Computed values

AuAg2 in Immm, orthorhombic by PET-OMat-S (machine-learned potential) → bulk modulus K 102 GPa